When monoclinic iodine (space group C2/m) is calculated with r2SCAN+D3, the total magnetic moment per atom is 0.0 μB per atom. When hexagonal VMg2B6 (space group P6/mmm) is calculated with PBE, the total magnetic moment per atom is 0.0 μB per atom. When Sc2MnFe2Co (space group C2/m) is calculated with r²SCAN, the total magnetic moment per atom is 1.2 μB per atom. When trigonal Sn5Pt5Zr2Th3 (space group P3m1) is calculated with r²SCAN, the total magnetic moment per atom is 0.0 μB per atom. We ran r²SCAN on cubic MnLiH3 (space group Pm-3m) and found that its total magnetic moment per atom is 0.7 μB per atom. When monoclinic barium tetraborate (space group C2) is calculated with PBE, the total magnetic moment per atom is 0.0 μB per atom. When orthorhombic LiCs2Cl3 (space group Cmcm) is calculated with r2SCAN+rVV10, the total magnetic moment per atom is 0.0 μB per atom. Measurements on MnNi3 (Cu3Au type, Pm-3m) find a saturation moment per atom of 1.1 μB (0 K, ordered). We ran r²SCAN on MnNi3 (space group P63/mmc) and found that its total magnetic moment per atom is 1.4 μB per atom. We ran r2SCAN+U on monoclinic NiMgP2O7 (space group C2) and found that its total magnetic moment per atom is 0.0 μB per atom. When monoclinic PBrCl8 (space group Cm) is calculated with r2SCAN+rVV10, the total magnetic moment per atom is 0.0 μB per atom. We ran r²SCAN on monoclinic Fe2KCsSe4 (space group C2) and found that its total magnetic moment per atom is 0.0 μB per atom. We ran r²SCAN on Zr6Co22Al (space group Fm-3m) and found that its total magnetic moment per atom is 1.0 μB per atom. When tetragonal MnBaK2S4 (space group I-42m) is calculated with PBE, the total magnetic moment per atom is 0.0 μB per atom. We ran PBEsol on orthorhombic ZnPtC2N2 (space group Cmcm) and found that its total magnetic moment per atom is 0.0 μB per atom. When monoclinic CrNaK2As2 (space group C2/m) is calculated with r²SCAN, the total magnetic moment per atom is 0.5 μB per atom. We ran PBE on orthorhombic Pb3Cd3La2 (space group Pmmm) and found that its total magnetic moment per atom is 0.0 μB per atom. When tetragonal calcium bromide iodide (space group I4/m) is calculated with r²SCAN, the total magnetic moment per atom is 0.0 μB per atom. We ran r2SCAN+rVV10 on orthorhombic InAu3Se4 (space group Ibam) and found that its total magnetic moment per atom is 0.0 μB per atom. When Dy2O2Te (space group P-3m1) is calculated with PBE (remark: 4f moments left out), the total magnetic moment per atom is 0.0 μB per atom. When triclinic FeS2O6F2 (space group P-1) is calculated with r2SCAN+U (remark: the magnetic order is undecided), the total magnetic moment per atom is 0.0 μB per atom. We ran r2SCAN+rVV10 on tetragonal CFTS (space group I-42m) and found that its total magnetic moment per atom is 0.0 μB per atom. We ran r2SCAN+rVV10 on monoclinic bismuth oxide (space group C2/m) and found that its total magnetic moment per atom is 0.0 μB per atom. We ran r2SCAN+U on palmierite-type barium orthovanadate and found that its total magnetic moment per atom is 0.0 μB per atom. We ran vdW-DF-cx on rhombohedral CuGeBr3 (space group R-3c) and found that its total magnetic moment per atom is 0.0 μB per atom.